Simulation summary

r²SCAN predicts that W2RhPt5 (Amm2) has a nearest neighbours (Pt–Pt) of 2.67 Å, a nearest neighbours (Rh–Pt) of 2.67 Å, a nearest neighbours (W–Pt) of 2.74 Å and a nearest neighbours (W–Rh) of 2.74 Å.
r²SCAN predicts that MgB12C2 (Imma) has a mean electron effective mass of 0.56 electron masses.
r²SCAN gives Al₃Na₄Ge₃O₁₂Br sodalite a formation energy of -2.40 eV per atom.
r²SCAN predicts that Au₈Mg₃ (C2/m, No. 12) has a states at the Fermi level per eV per atom of its element (Au 5d) of 0.060.
r²SCAN predicts that RhFe₄Ti (F-43m, No. 216) has an electrons per atom (filled shells, Ti 3d) of 2.8, a band centre from the Fermi level (filled shells, Ti 3d) of -2.06 eV, an electrons per atom (filled shells, Fe 3d) of 6.7, a band centre from the Fermi level (filled shells, Fe 3d) of -2.69 eV, an electrons per atom (filled shells, Rh 4d) of 8.3 and a band centre from the Fermi level (filled shells, Rh 4d) of -2.80 eV.
r²SCAN gives AgPd₈Ca₃ (R3m, No. 160) an interband ε2 (0.5 eV) of 59, an interband ε2 (0.75 eV) of 48, an interband ε2 (1 eV) of 41, an interband ε2 (1.25 eV) of 33, an interband ε2 (1.5 eV) of 25 and an interband ε2 (2 eV) of 15.
r²SCAN predicts that VTiCAs (P-6m2, No. 187) has a unscreened plasma energy of free electrons of 2.53 eV, a least unscreened plasma energy over polarisations of 2.42 eV, a lowest plasmon of 20.82 eV, a plasmonic quality −ε1/ε2 at 633 nm of 0.09, a sunlight absorbed by an opaque piece of 44 % and a daylight through a 10 nm film of 28 %.
r²SCAN gives Ti2Zn3 (I4/mmm) a permittivity at 633 nm (ε1) of -0.92 and a permittivity at 633 nm (ε2) of 19.